Computed values

Within r²SCAN+rVV10, bis(ethylbenzene)molybdenum adsorbed on a-WO₃ with 4.1 OH/nm² (W native oxide model) (A = 1.46 nm² per cell) (remark: an electron probably moves on adsorption; one patch of a glass that a learned potential made; the adsorbed molecule is an ion) is found to have a change in surface dipole moment per simulation cell upon adsorption (positive when its positive end faces outward) of 1.89 e Å, a zero-point energy (ZPE) contribution to the adsorption energy of 0.08 eV and a harmonic adsorption entropy at 250 °C and 1 bar of -199 J/(mol K).

H2 adsorbed on a full inhibitor layer of 2,2,6,6-tetramethyl-3,5-heptanedione (enol) (bound by Hthd → C11H19O2* + ½ H2; 1.9 per nm²) on bare Ru(0001) (1.57 nm² cell) was studied in r²SCAN+rVV10, where its change in surface dipole moment per simulation cell upon adsorption (positive when its positive end faces outward) equals 0.02 e Å, its work function change ΔΦ on adsorption equals -0.03 eV, its zero-point energy (ZPE) contribution to the adsorption energy equals 0.12 eV and its harmonic adsorption entropy at 250 °C and 1 bar equals -117 J/(mol K).

(dimethylamino)dimethyl(3,3,3-trifluoropropyl)silane adsorbed on OH-terminated amorphous HfO₂ (6.7 OH nm⁻²) (A = 1.19 nm² per cell) was studied in r²SCAN+rVV10 (remark: one patch of a glass that a learned potential made), where its change in surface dipole moment per simulation cell upon adsorption (positive when its positive end faces outward) equals 0.25 e Å, its zero-point energy (ZPE) contribution to the adsorption energy equals 0.09 eV and its harmonic adsorption entropy at 250 °C and 1 bar equals -233 J/(mol K).

H2 adsorbed on a full inhibitor layer of octylphosphonic acid (bound by OctPO3H2 + OH* → PC8H18O3* + H2O; 4.1 per nm²) on OH-terminated amorphous SiO₂ (4.1 OH nm⁻²) (A = 1.45 nm² per cell) was studied in r²SCAN+rVV10 (remark: one patch of a glass that a learned potential made; the reference surface relaxed to a lower form; the slab has a lower form), where its change in surface dipole moment per simulation cell upon adsorption (positive when its positive end faces outward) equals 0.00 e Å, its zero-point energy (ZPE) contribution to the adsorption energy equals 0.07 eV and its harmonic adsorption entropy at 250 °C and 1 bar equals -84 J/(mol K).

RuO4 adsorbed on β-Si3N4(0001) with 6.0 Cl and 6.0 NH per nm² (1.50 nm² cell) was studied in r²SCAN+rVV10, where its change in surface dipole moment per simulation cell upon adsorption (positive when its positive end faces outward) equals -0.04 e Å, its zero-point energy (ZPE) contribution to the adsorption energy equals 0.01 eV and its harmonic adsorption entropy at 250 °C and 1 bar equals -132 J/(mol K).

Within r²SCAN+rVV10, H2 adsorbed on a full inhibitor layer of 1,3-dimethylimidazol-2-ylidene (bound by IMe → C5H7N2* + ½ H2; 3.4 per nm²) on W (110), bare (A = 1.48 nm² per cell) is found to have a change in surface dipole moment per simulation cell upon adsorption (positive when its positive end faces outward) of -0.01 e Å, a work function change ΔΦ on adsorption of 0.00 eV, a zero-point energy (ZPE) contribution to the adsorption energy of 0.04 eV and a harmonic adsorption entropy at 250 °C and 1 bar of -61 J/(mol K).

MoO2Cl2 adsorbed on θ-TaN(0001) with a complete NH layer occupying the sites of the next N layer (A = 0.89 nm² per cell) was studied in r²SCAN+rVV10 (remark: crowded by its periodic images; the adsorbed molecule is an ion), where its change in surface dipole moment per simulation cell upon adsorption (positive when its positive end faces outward) equals -0.92 e Å, its work function change ΔΦ on adsorption equals 1.89 eV, its zero-point energy (ZPE) contribution to the adsorption energy equals -0.01 eV and its harmonic adsorption entropy at 250 °C and 1 bar equals -153 J/(mol K).

Within r²SCAN+rVV10, H2O adsorbed on a full inhibitor layer of butanoic acid (bound by nPrCOOH → C4H7O2* + ½ H2; 6.1 per nm²) on bare Cu(111) (1.48 nm² cell) (remark: includes a rearrangement of the surface) is found to have a change in surface dipole moment per simulation cell upon adsorption (positive when its positive end faces outward) of 0.12 e Å, a work function change ΔΦ on adsorption of -0.14 eV, a zero-point energy (ZPE) contribution to the adsorption energy of 0.14 eV and a harmonic adsorption entropy at 250 °C and 1 bar of -164 J/(mol K).

Within r²SCAN+rVV10, (dimethylamino)dimethyl(octyl)silane adsorbed on clean TiN(100) surface (A = 1.78 nm² per cell) (remark: crowded by its periodic images) is found to have a change in surface dipole moment per simulation cell upon adsorption (positive when its positive end faces outward) of 0.52 e Å, a work function change ΔΦ on adsorption of -0.54 eV, a zero-point energy (ZPE) contribution to the adsorption energy of 0.03 eV and a harmonic adsorption entropy at 250 °C and 1 bar of -259 J/(mol K).